DFT results

GGA-PBEsol predicts that Ca5SbP2 (Fmmm) has an electronic density of states near the Fermi level (within about 0.4 eV) of 0.290 states/eV per atom. HSE predicts that Mo<sub>2</sub>RhCo (P4/mmm, #123) has an electronic density of states near the Fermi level (within about 0.4 eV) of 0.431 states/eV per atom. r²SCAN gives a neutral Ge vacancy (site 1 of 8) in Sn3SiGe4 (Cm) (48-atom cell) (remark: doubtful: a label or description may not fit the structure that was computed) an electronic density of states near the Fermi level (within about 0.4 eV) of 0.160 states/eV per atom. vdW-DF2 gives ditungsten trinitride (Cm, #8) (remark: doubtful: the average over energy may be far from the value at the Fermi level itself, and can even change the other way) an electronic density of states near the Fermi level (within about 0.4 eV) of 0.109 states/eV per atom. rSCAN predicts that O substituting for S (6-fold site) in Nb3S4 (P63/m) (1 in 16) has an electronic density of states near the Fermi level (within about 0.4 eV) of 0.424 states/eV per atom. r2SCAN+rVV10 gives Cr substituting for Mn in MnFe4Co3 (R-3m) (1 in 4) an electronic density of states near the Fermi level (within about 0.4 eV) of 0.448 states/eV per atom, an electron spin polarization in an energy window around E<sub>F</sub> of -4.57 %, a total magnetization of the cell of 73.16 μB and a maximum spin magnetic moment on a single atom of 3.273 μB. GGA-PBEsol gives BaCa<sub>3</sub>Al<sub>8</sub> (Cm, #8) an electronic density of states near the Fermi level (within about 0.4 eV) of 0.514 states/eV per atom. rev-vdW-DF2 gives Mg substituting for Ag in Pd5AgSi (P4/mmm) (1 in 4) an electronic density of states near the Fermi level (within about 0.4 eV) of 0.551 states/eV per atom. GGA-PBEsol gives TiTa<sub>2</sub>Nb<sub>3</sub>Ge<sub>3</sub> (R3, #146) an electronic density of states near the Fermi level (within about 0.4 eV) of 0.567 states/eV per atom, an elastic tensor component C<sub>11</sub> of 182.5 GPa, an elastic tensor component C<sub>12</sub> of 129.5 GPa, an elastic tensor component C<sub>13</sub> of 142.0 GPa, an elastic tensor component C<sub>33</sub> of 240.2 GPa and an elastic tensor component C<sub>44</sub> of 60.40 GPa. r2SCAN+D3(BJ) gives VSn<sub>3</sub>SSe<sub>7</sub> (Cm, #8) an electronic density of states near the Fermi level (within about 0.4 eV) of 0.303 states/eV per atom, an electron spin polarization in an energy window around E<sub>F</sub> of 46.23 % and a maximum spin magnetic moment on a single atom of 1.331 μB. HSE predicts that a Mo atom occupying a Cu lattice site in orthorhombic copper germanium selenide (Mo doping level: 25%) has an electronic density of states near the Fermi level (within about 0.4 eV) of 0.210 states/eV per atom. HSE gives a C atom occupying a N lattice site (site 1 of 2) in ScHf<sub>5</sub>N<sub>6</sub> (C2/m, #12) (1/18 substitution) an electronic density of states near the Fermi level (within about 0.4 eV) of 0.236 states/eV per atom.